Simulation summary

* monoclinic gallium oxide, carbon-on-oxygen substitution next to a hafnium-on-gallium substitution, charge -1, at a 6-fold site of Ga and a 4-fold site of O, C1 symmetry: HSE06 at r2SCAN's lattice mean distance from C to 2 Ga neighbours (for the defect's C) 1.889 Å